Computed values

CaLaPt$_{8}$B$_{2}$ in #191
functional: r²SCAN
λ$_{dip}$ (reflectance): 480 nm
reflectivity at the bottom of the spectral dip: 47 %

Ti$_{5}$CoSn$_{3}$ in #193
functional: r²SCAN
Ti 3d orbital occupancy per atom: 3.0
DOS-weighted average of E − E$_{F}$ over occupied Ti 3d states: -1.49 eV
Co 3d orbital occupancy per atom: 7.7
DOS-weighted average of E − E$_{F}$ over occupied Co 3d states: -2.80 eV
Sn 5s orbital occupancy per atom: 1.4
DOS-weighted average of E − E$_{F}$ over occupied Sn 5s states: -7.96 eV

Fe$_{4}$CoRh$_{3}$ in #123
functional: r²SCAN
density of electronic states at ε$_{F}$: 0.78 per eV per atom

Rh$_{4}$SiP in #166
functional: r²SCAN
real part of the relative permittivity at 633 nm: -2.9
ε$_{2}$ at 633 nm: 9.8

Zr2AuAl in I4/mmm
functional: r²SCAN
average Bader volume of Zr: 16.0 Å3
average Bader volume of Au: 26.9 Å3
average Bader volume of Al: 18.0 Å3

Nb2PtS5 in C2/m
functional: r²SCAN
average partial charge on platinum by Bader partitioning: 0.20 e
average partial charge on niobium by Bader partitioning: 1.75 e
average partial charge on sulfur by Bader partitioning: -0.74 e

BaAg2AlF8 in P-1
functional: r2SCAN shifted to the HSE06 gap
refractive index n (λ → ∞): 2.13
high-frequency dielectric constant ε$_{∞}$: 4.54
n(589 nm): 1.48
Δn(λ → ∞): 1.216
double refraction for 589 nm light: 0.502
photon energy hν at the 1 per micron onset of direct absorption: 0.94 eV

Li4V3(CO3)6 in P-1
functional: r2SCAN+U
density of electronic states at ε$_{F}$: 0.19 per eV per atom